[PBE+D3] corundum-type In2O3, (0001) surface plane, t_film = 7.3 Å: electron affinity (EA) = 5.3 eV; vs observed: In2O3 (Ia-3): electron affinity = 4.5 eV
[DFT (PBE)] InAlAsBi (space group R3m, no. 160), (11-20) surface plane, t_film = 20.1 Å: electron affinity (EA) = 4.4 eV
[PBEsol+D3] pyrite-type GeO2, (001) surface plane, t_film = 7.1 Å: electron affinity (EA) = 6.5 eV
[DFT (PBE)] CaTiO2Te (space group P3m1), (11-20) surface, 3.7 Å film: electron affinity (EA) = 3.1 eV
[rev-vdW-DF2] GeSb2STe3 (space group R3m, no. 160), atomically thin sheet, 2-layer slab (remark: doubtful): electron affinity (EA) = 4.7 eV
[DFT-LDA] MoO2Br2 (space group Cc, no. 9), atomically thin sheet, 2-layer slab: electron affinity (EA) = 5.9 eV
[DFT-LDA] MgTe (space group F-43m, no. 216), (110) surface plane, t_film = 20.7 Å: electron affinity (EA) = 3.8 eV
[DFT (r2SCAN)] MgTe3 (space group P-421m, no. 113), (100) surface plane, t_film = 3.9 Å: electron affinity (EA) = 3.7 eV